First-principles data

| Crystal | Space group | System | Functional | Remark | Result |
|---|---|---|---|---|---|
| ordered SnSe$_{0.75}$S$_{0.25}$Te | Cm | - | HSEsol | - | calculated bandgap energy 0.0 eV |
| tetragonal Fe2B | I4/mcm | Pb substituting for Fe, 1 in 16 | EV93 | - | near-Fermi-level density of states (DOS, window half-width ≈ 0.4 eV) 0.638 states/eV per atom; spin polarisation near the Fermi level -42.17 %; total magnetic moment per cell 31 μ_B; largest local spin magnetic moment μ$_{spin}$ 2.366 μ_B |
| Al$_4$Cu$_2$Co(1 0 0) surface | C2/m | 12.5 Å thin film | BEEF-vdW | doubtful: it includes the strain energy of another functional's geometry | specific surface energy 1.1 J m-2 |
| Al$_3$Mn$_4$(1 0 1) surface | I4/mmm | 8.4 Å thin film | GGA-PBEsol | - | mean nearest-neighbour distance 2.423 Å; slab thickness d between the centres of the outermost atoms 7.911 Å; minimum atomic pair distance r$_{min}$ 2.335 Å |
| SnK$_2$Br$_4$(0 0 1) surface | C2/m | 15.7 Å thin film | HSE | - | mean nearest-neighbour distance 3.056 Å; slab thickness d between the centres of the outermost atoms 13.34 Å; minimum atomic pair distance r$_{min}$ 2.887 Å |
| GaZn$_2$Ag$_8$ | - | (001)-oriented film, roughly 12 angstroms thick, using the ordered phase's crystallographic axes | OFR2 | - | WF 4.1 eV |
| Ti$_2$ScKO$_6$(0 0 1) surface | C2/c | 8.8 Å thin film | EV93 | - | CBM depth below vacuum 2.0 eV |
| GaRu$_3$ | P6$_3$/mmc | - | GGA-PBEsol | - | ΔE$_f$ 0.1 eV per atom |
| MoNiB2 | P21/m | - | r2SCAN+rVV10 | - | near-Fermi-level density of states (DOS, window half-width ≈ 0.2 eV) 0.244 states/eV per atom |
| Heusler GaMnCo$_2$ | - | Cr$_{Mn}$ center, 1-in-8 replacement | r²SCAN | - | near-Fermi-level density of states (DOS, window half-width ≈ 0.4 eV) 0.735 states/eV per atom; spin polarisation near the Fermi level 23.83 %; total magnetic moment per cell 33.23 μ_B; largest local spin magnetic moment μ$_{spin}$ 2.883 μ_B |
| CoAlF6 | R-3 | (10-10) surface, 4.3 Å film | DFT-LDA | - | near-Fermi-level density of states (DOS, window half-width ≈ 0.2 eV) 0.456 states/eV per atom; spin polarisation near the Fermi level -82.34 %; largest local spin magnetic moment μ$_{spin}$ 2.969 μ_B |
| Li4Pb2SnGeS4Se4 | P2 | - | DD-RSH-CAM | - | calculated bandgap energy 2.7 eV |